First-principles data

r2SCAN gives rhombohedral Mg$_{4}$PdPt$_{3}$ [R-3m, #166] a bare plasma frequency ω$_{pl}$ of 6.27 eV, a root mean square (RMS) electron velocity on the Fermi surface of 7.98 ×10⁵ m/s, a figure of merit ρ$_{0λ}$ of 10.7 ×10⁻¹⁶ Ω m², a minimum plasma energy ħω_p of 6.10 eV, a largest principal value of ω$_{p}$ of 6.36 eV and a ρλ product along the best axis of 10.5 ×10⁻¹⁶ Ω m². r2SCAN predicts that hexagonal CaRh$_{3}$ZnGa [P-6m2, #187] has a V$_{zz}$(Ca) of 0.28 ×10²¹ V/m², a quadrupole asymmetry parameter for calcium of 0.00, an absolute value of eQV_zz/h at the calcium nucleus of 0.276 MHz, a maximum calcium nuclear quadrupole resonance (NQR) frequency of 0.059 MHz, a V$_{zz}$(Rh) of -5.96 ×10²¹ V/m² and a quadrupole asymmetry parameter for rhodium of 0.44. r2SCAN+rVV10 predicts that monoclinic K$_{2}$ReI$_{6}$ [P2$_{1}$/c, #14] has a net spin moment of 0.00 μB per atom. r2SCAN predicts that tetragonal CsSrH$_{2}$F [P4/mmm, #123] has a V$_{zz}$(F) of -0.68 ×10²¹ V/m² and a quadrupole asymmetry parameter for fluorine of 0.00. r2SCAN predicts that rhombohedral LaIr$_{4}$Se$_{8}$ [R-3m, #166] has a bare plasma frequency ω$_{pl}$ of 1.58 eV, a root mean square (RMS) electron velocity on the Fermi surface of 2.02 ×10⁵ m/s, a figure of merit ρ$_{0λ}$ of 43.0 ×10⁻¹⁶ Ω m², a minimum plasma energy ħω_p of 1.28 eV, a largest principal value of ω$_{p}$ of 1.71 eV and a ρλ product along the best axis of 38.8 ×10⁻¹⁶ Ω m². r2SCAN gives LaHfPt2Al [I-4m2] a shear modulus of 27.2 GPa, a Young's modulus of 76.2 GPa, a ν of 0.40, a ρ$_{calc}$ of 11.5 g/cm^3, an incompressibility K of 126 GPa and a universal anisotropy factor A$_{U}$ of 0.51. HSE06 gives triclinic AuPaCl$_{6}$ [P-1, #2] a calculated E$_{g}$ of 3.24 eV. r2SCAN predicts that orthorhombic Zr$_{2}$Cu$_{2}$Ga$_{3}$ [Cmcm, #63] has a volume of 16.3 Å^3/atom. r2SCAN predicts that RbLi2Be2F7 [P21/c] has a bandgap pressure coefficient α$_{P}$ of 159 meV/GPa, a calculated band-gap deformation potential dE_g/d ln V of -4.55 eV, a calculated a$_{V}$ (lowest direct gap) of -5.27 eV and an incompressibility K of 28.6 GPa. r2SCAN predicts that orthorhombic BaPt$_{3}$As [Cmcm, #63] has an optical absorption per unit volume of a small spherical particle in water between 400 and 700 nm of 15 μm²/μm³ and an optical absorption per unit volume of a small spherical particle in water between 700 and 1350 nm of 6.2 μm²/μm³. r2SCAN+rVV10 predicts that monoclinic RbCuHfSe$_{3}$ [P2$_{1}$/m, #11] has a mean Bader effective charge Q$_{B}$ of Rb of 0.81 e, a mean Bader effective charge Q$_{B}$ of Cu of 0.33 e, a mean Bader effective charge Q$_{B}$ of Hf of 2.08 e and a mean Bader effective charge Q$_{B}$ of Se of -1.07 e. r2SCAN predicts that tetragonal Sc$_{4}$RuGa [P4/mmm, #123] has a Sc-3d N(E$_{F}$) per eV per Sc atom of 0.86, a Ru-4d N(E$_{F}$) per eV per Ru atom of 0.28, a Ga-4s N(E$_{F}$) per eV per Ga atom of 0.021 and a Ga-4p N(E$_{F}$) per eV per Ga atom of 0.32. r2SCAN gives hexagonal LaPtAl [P-62m, #189] an optical absorption per unit volume of a small spherical particle in water between 400 and 700 nm of 18 μm²/μm³ and an optical absorption per unit volume of a small spherical particle in water between 700 and 1350 nm of 5.8 μm²/μm³. r2SCAN+rVV10 gives rhombohedral Ta$_{2}$CSe$_{2}$ [R-3m, #166] a λ$_{dip}$ (reflectance) of 470 nm and a reflectance at the dip of 31 %. r2SCAN gives orthorhombic YSc$_{2}$PuO$_{8}$ [Cmmm, #65] an enthalpy of formation of -3.25 eV atom⁻¹. r2SCAN gives SrAu3Ge [I4mm] a reflectance at 450 nm of 56 %, a reflectance at 550 nm of 65 %, a reflectance at 633 nm of 67 % and a reflectance at 650 nm of 66 %. r2SCAN predicts that monoclinic NaLiP$_{2}$O$_{6}$ [C2/c, #15] has an E above hull of 15 meV atom⁻¹, a cohesive energy per atom of 5.06 eV atom⁻¹ and a ρ$_{calc}$ of 2.73 g/cm^3. r2SCAN predicts that tetragonal Mg$_{4}$Ag [I4/m, #87] has a V$_{zz}$(Mg) of 0.39 ×10²¹ V/m², a quadrupole asymmetry parameter for magnesium of 0.10, an absolute value of eQV_zz/h at the magnesium nucleus of 1.88 MHz, a maximum magnesium nuclear quadrupole resonance (NQR) frequency of 0.564 MHz, a V$_{zz}$(Ag) of -0.39 ×10²¹ V/m² and a quadrupole asymmetry parameter for silver of 0.00. r2SCAN+U predicts that NpO2Cl2 [Pnma] has an E above hull of 0.0 meV atom⁻¹ and a ρ$_{calc}$ of 5.26 g/cm^3. r2SCAN+rVV10 predicts that monoclinic Rb$_{2}$YPuTe$_{4}$ [P2/m, #10] has an E(VB) − E(VB−1) in the spin channel of the valence-band maximum of 0.08 eV. r2SCAN predicts that Y3Pd8Zn [R3m] has a nearest-neighbour spacing d(Pd–Pd) of 2.66 angstrom, a minimum Pd–Zn interatomic distance of 2.79 angstrom and a minimum Y–Pd interatomic distance of 2.95 angstrom. r2SCAN predicts that B2 ScZn [Pm-3m, #221] has a reflectance at 450 nm of 46 %, a reflectance at 550 nm of 48 %, a reflectance at 633 nm of 50 % and a reflectance at 650 nm of 50 %. r2SCAN+rVV10 predicts that rhombohedral K$_{3}$Pu$_{3}$GeS$_{8}$ [R-3m, #166] has an electron density-of-states effective mass of 19 mₑ, an effective density of states at the conduction band edge at 300 K of 2.2e+21 cm^-3, an energy distance to the next-lowest conduction band with the same spin orientation of 0.00 eV, an energy separation to the opposite-spin conduction band minimum of 1.75 eV, an effective mass of holes of 3.9 mₑ and a density-of-states mass m$_{d}$* for holes of 11 mₑ. r2SCAN predicts that monoclinic Gd(IO$_{3}$)$_{3}$ [P2$_{1}$/c, #14] has an enthalpy of formation of -1.03 eV atom⁻¹. When Gd(IO3)3 (phase not stated) is measured, the formation enthalpy is -327 kcal/mol (298 K). r2SCAN gives orthorhombic Ti$_{6}$CuGa$_{5}$ [Cmmm, #65] a Ti 3d orbital occupancy per atom of 3.0, a centre of gravity of the occupied Ti 3d states with respect to the Fermi energy of -1.56 eV, a Cu 3d orbital occupancy per atom of 9.6, a centre of gravity of the occupied Cu 3d states with respect to the Fermi energy of -3.37 eV, a Ga 4s orbital occupancy per atom of 1.1 and a centre of gravity of the occupied Ga 4s states with respect to the Fermi energy of -6.95 eV. r2SCAN+rVV10 gives monoclinic AuInBi [C2/m, #12] a volume of 25.9 Å^3/atom. r2SCAN gives Ti3Pd4In2 [C2/m] a volume of 16.5 Å^3/atom. r2SCAN predicts that tetragonal SrCu$_{4}$Zn$_{8}$ [I4/mmm, #139] has a nearest-neighbour spacing d(Cu–Cu) of 2.45 angstrom, a minimum Cu–Zn interatomic distance of 2.54 angstrom, a nearest-neighbour spacing d(Zn–Zn) of 2.61 angstrom and a minimum Sr–Zn interatomic distance of 3.13 angstrom. r2SCAN predicts that orthorhombic NiPt [Pmmn, #59] has a density of states at the Fermi level of 1.11 per eV per atom. r2SCAN predicts that orthorhombic TlCu$_{2}$NbS$_{4}$ [Ama2, #40] has a S 3p orbital occupancy per atom of 4.6 and a centre of gravity of the occupied S 3p states with respect to the top of the valence band of -3.11 eV. r2SCAN gives monoclinic Pd$_{5}$Zn [C2/m, #12] a bare plasma frequency ω$_{pl}$ of 5.09 eV, a root mean square (RMS) electron velocity on the Fermi surface of 3.40 ×10⁵ m/s, a figure of merit ρ$_{0λ}$ of 8.08 ×10⁻¹⁶ Ω m², a minimum plasma energy ħω_p of 4.06 eV, a largest principal value of ω$_{p}$ of 5.81 eV and a ρλ product along the best axis of 6.24 ×10⁻¹⁶ Ω m². r2SCAN gives tetragonal LaMg$_{2}$GaSi [I4mm, #107] an absolute value of eQV_zz/h at the magnesium nucleus of 3.32 MHz, a maximum magnesium nuclear quadrupole resonance (NQR) frequency of 0.981 MHz, a V$_{zz}$(Ga) of 2.08 ×10²¹ V/m², a quadrupole asymmetry parameter for gallium of 0.00, an absolute value of eQV_zz/h at the gallium nucleus of 8.59 MHz and a maximum gallium nuclear quadrupole resonance (NQR) frequency of 4.29 MHz.